| compound | symmetry | case | theory | result |
|---|---|---|---|---|
| Sc2AlIn3Te8 | C2/m | - | DFT-PBEsol | density of states within about 0.4 eV of the Fermi level 0.392 states/eV per atom; energy of mixing from ScIn2Te4 and ScAl2Te4 in the Imma structure -5.906 meV/atom |
| G-phase Ti6Ni7Al16 | - | neutral Ni antisite on the Al site (12-fold site), 29-atom simulation cell | DFT (LDA) | density of states within about 0.4 eV of the Fermi level 0.495 states/eV per atom |